First-principles data

Crystal & Symmetry & System & Theory & Remark & Result \\
\hline
zinc-blende GaP & F-43m & vacancy of Ga next to a vacancy of P, charge 0, atom: P with 3 Ga at 2.31 to 2.33 Å, 2.1 Å from the defect & r²SCAN ΔSCF & such values missed their lab check, which had only other elements; one k-point can split like atoms by about 0.3 eV & ΔEB(P 2p) relative to the perfect crystal -0.93 eV; initial-state P 2p binding-energy shift with respect to the pristine crystal -0.92 eV; final-state contribution to the P 2p core-level shift relative to the perfect crystal -0.01 eV \\
tetragonal hafnium silicate & I4₁/amd, #141 & substitutional P impurity at the Si site paired with the H interstitial, charge 0, atom: P with 1 H at 1.39 Å and 4 O at 1.61 to 1.67 Å, part of the defect & PBEsol ΔSCF on r²SCAN geometries & such values missed their lab check, which had only other elements & P 2p XPS chemical shift vs. P on the Si site (q = +1) -1.40 eV \\
zinc-blende InP & F-43m & Li on In's site, charge -2, atom: P with 1 Li at 2.43 Å and 3 In at 2.52 Å, 2.4 Å from the defect & PBEsol ΔSCF on r²SCAN geometries & such values missed their lab check, which had only other elements; one k-point can split like atoms by about 0.3 eV & ΔEB(P 2p) relative to the perfect crystal -0.95 eV \\